DFT results

With LDA, we obtain for a parallel bilayer of SnSe2 on GaSe midway between AbbA BcA and AbbA CaB stacking (sites lettered from the bottom, anions in capitals, strained to a common lattice) (remark: not checked against measurements) an energy relative to AbbA BcA stacking of 19.82 meV per unit cell, an interlayer spacing between the facing atomic planes of 3.132 Å and an electrostatic potential step (vacuum above minus below) of -71.3 mV.

With r²SCAN+rVV10, we obtain for a parallel bilayer of SnS2 on GaS in AbbA CaB stacking (sites lettered from the bottom, anions in capitals, strained to a common lattice) (remark: not checked against measurements) an energy relative to AbbA BcA stacking of 3.40 meV per unit cell, an interlayer spacing between the facing atomic planes of 3.148 Å, an electrostatic potential step (vacuum above minus below) of 2.6 mV, an interlayer shear mode of rigid layers of 16.3 cm-1, an interlayer breathing mode of rigid layers of 30.1 cm-1 and an electron transfer from the lower layer to the upper of 0.09 ×10¹² cm⁻².

With r²SCAN+rVV10, we obtain for a parallel bilayer of CdI2-type CaCl2 on InSe in AbbA AbC stacking (sites lettered from the bottom, anions in capitals, strained to a common lattice) (remark: not checked against measurements) an energy relative to AbbA BcA stacking of 67.35 meV per unit cell, an interlayer spacing between the facing atomic planes of 3.821 Å and an electrostatic potential step (vacuum above minus below) of 48.4 mV.

Calculations on a parallel bilayer of ZrS2 on GaSe midway between AbbA BcA and AbbA CaB stacking (sites lettered from the bottom, anions in capitals, strained to a common lattice) with LDA (remark: not checked against measurements) yield an energy relative to AbbA BcA stacking of 22.86 meV per unit cell, an interlayer spacing between the facing atomic planes of 3.072 Å and an electrostatic potential step (vacuum above minus below) of -99.8 mV.

With r²SCAN+rVV10, we obtain for a parallel bilayer of HfSe2 on GaSe midway between AbbA BcA and AbbA CaB stacking (sites lettered from the bottom, anions in capitals, strained to a common lattice) (remark: not checked against measurements) an energy relative to AbbA BcA stacking of 19.28 meV per unit cell, an interlayer spacing between the facing atomic planes of 3.344 Å and an electrostatic potential step (vacuum above minus below) of -32.4 mV.

With r²SCAN+rVV10, we obtain for a parallel bilayer of PtSe2 on GaSe midway between AbbA BcA and AbbA CaB stacking (sites lettered from the bottom, anions in capitals, strained to a common lattice) (remark: not checked against measurements) an energy relative to AbbA BcA stacking of 15.63 meV per unit cell, an interlayer spacing between the facing atomic planes of 3.302 Å and an electrostatic potential step (vacuum above minus below) of -142.4 mV.

With rev-vdW-DF2, we obtain for a parallel bilayer of HfS2 on GaS in AbbA AbC stacking (sites lettered from the bottom, anions in capitals, strained to a common lattice) (remark: not checked against measurements; sensitive to the choice of valence shells) an energy relative to AbbA BcA stacking of 66.17 meV per unit cell and an interlayer spacing between the facing atomic planes of 3.599 Å.